DFT results

Q: What does r2SCAN+D3(BJ) give for LiGaSe2 (P-4m2)?
A: The heat of formation is -1.04 eV/atom.

Task: estimate the r2SCAN result for In7PAs6 (R3m, rhombohedral) (+1% [11-20] uniaxial strain).
Answer: average transverse strain -0.275 %

Task: estimate the HSE06 result for CdZnTe2 (Pmc2_1, orthorhombic) ([100], [001] shear strain component = +4.5%).
Answer: calculated minimum vertical band gap 1.761 eV

Q: What does PBEsol+DMFT give for niobium subnitride (P4_2/mnm, tetragonal)?
A: The largest long-lived d-shell local moment in the paramagnetic state is 0.078 μB, the maximum equal-time d-shell moment is 1.680 μB and the QP mass enhancement is 1.112.

Task: estimate the OFR2 result for TaNbWMo (I4/mmm).
Answer: density of states within about 0.4 eV of the Fermi energy 0.723 states/eV per atom and Ta2WMo–Nb2WMo mixing energy (P4/mmm endmembers as reference) -0.755 meV/atom

Q: What does PET-OMAD-S (machine-learned potential) give for RbKMgH4 (I4mm, tetragonal)?
A: The Hill shear modulus is 15.60 GPa, the isotropic Young's modulus in the Voigt–Reuss–Hill (VRH) scheme is 37.26 GPa, the C11 is 54.90 GPa, the C12 is 7.56 GPa, the C13 is 7.58 GPa and the C33 is 32.59 GPa.

Task: estimate the r2SCAN result for Ti3Cu2Zn (P4/mmm).
Answer: mean atomic volume 14.7 Å^3/atom

Q: What does PET-OMAD-S (machine-learned potential) give for Ti4Ni3PtGe4 (P-43m, cubic)?
A: The mean atomic volume is 15.3 Å^3/atom.

Q: What does HSE06 give for CaCu4In (F-43m, cubic) (-0.75% [001] uniaxial strain)?
A: The calculated band gap Eg is 0.00 eV.

Q: What does TASK give for GeHfO4 (Cmmm, orthorhombic)?
A: The reciprocal of the direction-averaged inverse hole effective mass is 1.676 m_e.

Task: estimate the MACE-MPA-0 (machine-learned potential) result for Sc4TiO8 (C2/m, monoclinic).
Answer: mean atomic volume 12.6 Å^3/atom

Task: estimate the HSE06 result for LaTiPt2Zn (I-4m2, tetragonal) (under biaxial strain of +0.75% in the (100) plane).
Answer: calculated band gap Eg 0.00 eV

Task: estimate the PBEsol result for In3GaAlAs2Sb3 (Cm, monoclinic).
Answer: heat of formation -0.14 eV/atom

Task: estimate the DD-r2SCANH result for MgZnCd2Te4 (Cm, monoclinic) (under biaxial strain of +3% in the (010) plane).
Answer: calculated minimum vertical band gap 1.970 eV

Q: What does r2SCAN give for BaHfBi2 (R-3m, rhombohedral) (under biaxial strain of -1% in the (0001) plane)?
A: The lattice parameter a is 4.412 Å, the cell parameter along the c axis is 24.11 Å, the volumetric mass density is 8.992 g/cm³, the mean nearest-neighbour distance is 3.140 Å, the minimum distance from Ba to its nearest neighbors is 3.495 Å and the distance from Ba to its farthest first-shell neighbor is 3.495 Å.

Q: What does r2SCAN give for InGa2BSb4 (R3m, rhombohedral)?
A: The heat of formation is 0.07 eV/atom.

Q: What does r2SCAN give for RuIrGe2 (Pmc2_1, orthorhombic)?
A: The mean atomic volume is 14.9 Å^3/atom.

Task: estimate the SCAN result for Ag2ZnGeTe4 (I-42m, tetragonal) (remark: doubtful: it includes the strain energy of another functional's geometry).
Answer: heat of formation -0.14 eV/atom

Q: What does HSE06 give for ScZr4Cd (Cmmm, orthorhombic) (at the lattice parameters of ScZr4In)?
A: The calculated band gap Eg is 0.00 eV.

Q: What does LDA give for Au2Cu3 (I4/mmm, tetragonal) (external pressure of 3 GPa)?
A: The mean atomic volume is 13.0 Å^3/atom.

Task: estimate the PBEsol result for Ta2WMoN4 (P3m1) (remark: without LO-TO splitting).
Answer: highest phonon wavenumber at q = 0 (without LO–TO splitting) 619 cm⁻¹

Task: estimate the HSE06+BSE result for cubic SrTiO3 (Pm-3m) (+2.25% shear strain between [110] and [001]).
Answer: refractive index at 589 nm including excitonic effects 2.524
Measurements on unstrained SrTiO3 (cubic, Pm-3m) find a refractive index of 2.38 (at 656.3 nm).

Task: estimate the PET-OMat-S (machine-learned potential) result for SnGe3O8 (R-3) (remark: doubtful: the cell and its end members may not have kept one structure).
Answer: SnO2–GeO2 mixing energy (Pa-3 endmembers as reference) -10.03 meV/atom

Q: What does WC give for TiZn3Ga3 (R-3m, rhombohedral) (remark: doubtful: it includes the strain energy of another functional's geometry)?
A: The heat of formation is -0.22 eV/atom.

Task: estimate the HSE06 result for NiPtAl4 (P4/mmm, tetragonal).
Answer: density of states within about 0.4 eV of the Fermi energy 0.343 states/eV per atom and PtAl2–NiAl2 mixing energy (Fm-3m endmembers as reference) 6.626 meV/atom

Q: What does SOGGA give for TiNbMo2O6 (R3, rhombohedral)?
A: The net magnetization is 0.15 μB/atom.

Q: What does PBEsol+U give for cubic perovskite BaMoO3 (Pm-3m, cubic) (under biaxial strain of +1.2% in the (001) plane)?
A: The density of states within about 0.2 eV of the Fermi energy is 0.376 states/eV per atom, the E_strain is 2.722 meV/atom and the mean biaxial stress (tension positive) is 3.532 GPa.

Task: estimate the r2SCAN result for InAlB2N4 (I-42m, tetragonal).
Answer: mean atomic volume 9.0 Å^3/atom

Q: What does PET-OMat-S (machine-learned potential) give for Hf5Cr (P4/mmm)?
A: The frequency of the lowest Γ-point optical mode (negative values denote imaginary frequencies) is 48.93 cm⁻¹.

Task: estimate the r2SCAN result for VIr5 (P4/mmm) (on the lattice of VPt5).
Answer: density of states within about 0.2 eV of the Fermi energy 0.918 states/eV per atom

Task: estimate the PBEsol result for BaScSb (P4/nmm, tetragonal) (remark: doubtful).
Answer: resistivity ρ at 300 K 161.5 micro-ohm cm

Q: What does PBEsol give for ZrCuZn2 (F-43m, cubic) (at the lattice parameters of ZrAuZn2)?
A: The conduction-electron mean free path at 300 K is 4.645 nm.